Calculated properties

Within r2SCAN, MgCdZn2S4 [P-42m, No. 111] (-2% biaxial strain in the (001) plane) is found to have a strain energy Es of 4.041 meV/atom and an average in-plane normal stress (+ tensile, − compressive) of -1.526 GPa. Within r2SCAN, Rb4Li2BiSb [Amm2, No. 38] (+3% uniaxial strain along [001]) is found to have a strain energy Es of 1.856 meV/atom and a uniaxial stress σ (positive in tension) of 0.489 GPa. calcium ferrite-type SrIn2O4 (+2.4% uniaxial strain along [001]) was studied in PBEsol, where its strain energy Es equals 4.121 meV/atom and its uniaxial stress σ (positive in tension) equals 4.182 GPa. zinc-blende InN (-1.2% uniaxial strain along [111]) was studied in MS0, where its strain energy Es equals 1.577 meV/atom and its uniaxial stress σ (positive in tension) equals -2.390 GPa. Within PBEsol, ScAgSe2 [R3m, No. 160] (+3% uniaxial strain along [0001], other dimensions held) is found to have a strain energy Es of 8.618 meV/atom and a uniaxial stress σ (positive in tension) of 3.897 GPa. Within r2SCAN+D4, In3AsS3 [Cm] (+4.5% uniaxial strain along [001]) is found to have a strain energy Es of 8.429 meV/atom and a uniaxial stress σ (positive in tension) of 2.181 GPa. In3GaSe2S2 [R3m, No. 160] (+2% biaxial strain in the (0001) plane) was studied in r2SCAN+D3(BJ), where its strain energy Es equals 6.404 meV/atom and its average in-plane normal stress (+ tensile, − compressive) equals 1.870 GPa. Within CHGNet 0.3.0 (machine-learned potential), 3C-Ag (+0.8% uniaxial strain along [111]) is found to have a strain energy Es of 0.267 meV/atom and a uniaxial stress σ (positive in tension) of 0.590 GPa. Within PET-OMat-S (machine-learned potential), CdZnS2 [R3m, No. 160] (+3% shear strain between [0001] and [11-20]) is found to have a strain energy Es of 1.308 meV/atom and a shear stress of 0.599 GPa. In5As4Sb [I-4] (+3.6% shear strain between [001] and [110]) was studied in GFN1-xTB (tight binding), where its strain energy Es equals 1.971 meV/atom and its shear stress equals 0.615 GPa. K4SeSO6 [P3m1, No. 156] (-3% biaxial strain in the (0001) plane) was studied in MS0, where its strain energy Es equals 7.516 meV/atom and its average in-plane normal stress (+ tensile, − compressive) equals -1.966 GPa. Within r2SCAN+D3(BJ), Nb2AsP [Pc, No. 7] (+1.8% shear strain between [100] and [010]) is found to have a strain energy Es of 1.505 meV/atom and a shear stress of 1.637 GPa. tetragonal BaPbO3 [I4/mcm, No. 140] (+2% biaxial strain in the (100) plane, other dimensions held) was studied in r2SCAN+rVV10, where its strain energy Es equals 10.62 meV/atom and its average in-plane normal stress (+ tensile, − compressive) equals 5.164 GPa. Within WC, WZ InP (-2.4% biaxial strain in the (11-20) plane, other dimensions held) is found to have a strain energy Es of 15.39 meV/atom and an average in-plane normal stress (+ tensile, − compressive) of -4.226 GPa. SiCN2 [Pmn21, No. 31] (+1% biaxial strain in the (001) plane) was studied in MACE-MPA-0 (machine-learned potential), where its strain energy Es equals 2.349 meV/atom and its average in-plane normal stress (+ tensile, − compressive) equals 3.933 GPa. K2NiF4-type Ca2SiO4 [I4/mmm, No. 139] (+2% biaxial strain in the (100) plane) was studied in rev-vdW-DF2, where its strain energy Es equals 8.069 meV/atom and its average in-plane normal stress (+ tensile, − compressive) equals 5.787 GPa. Within HSE06, PbSnSSe [P2/m, No. 10] (-1.5% uniaxial strain along [100], other dimensions held) is found to have a strain energy Es of 2.540 meV/atom and a uniaxial stress σ (positive in tension) of -1.554 GPa. CdZn4SeTe4 [R3m, No. 160] (+2.4% biaxial strain in the (10-10) plane) was studied in r2SCAN, where its strain energy Es equals 8.939 meV/atom and its average in-plane normal stress (+ tensile, − compressive) equals 2.038 GPa. BeTe [F-43m, No. 216] (+1.5% biaxial strain in the (111) plane, other dimensions held) was studied in PBEsol, where its strain energy Es equals 4.108 meV/atom and its average in-plane normal stress (+ tensile, − compressive) equals 2.181 GPa. Na3H2At [I4/mmm, No. 139] (+2% biaxial strain in the (001) plane) was studied in PBEsol, where its strain energy Es equals 2.523 meV/atom and its average in-plane normal stress (+ tensile, − compressive) equals 0.985 GPa. MgAg2SnTe4 [I-4, No. 82] (+2.4% uniaxial strain along [100]) was studied in MACE-MPA-0 (machine-learned potential), where its strain energy Es equals 1.052 meV/atom and its uniaxial stress σ (positive in tension) equals 0.418 GPa. Within PBEsol+D4, zinc-blende AlAs [F-43m, No. 216] (+2% biaxial strain in the (111) plane) is found to have a strain energy Es of 8.792 meV/atom and an average in-plane normal stress (+ tensile, − compressive) of 3.055 GPa. Within WC, Ga2Te5 [I4/m] (+1.2% biaxial strain in the (001) plane) is found to have a strain energy Es of 1.983 meV/atom and an average in-plane normal stress (+ tensile, − compressive) of 0.656 GPa. SrZnOTe [P63mc, No. 186] (+1.5% biaxial strain in the (10-10) plane, other dimensions held) was studied in MACE-MPA-0 (machine-learned potential), where its strain energy Es equals 2.990 meV/atom and its average in-plane normal stress (+ tensile, − compressive) equals 1.270 GPa.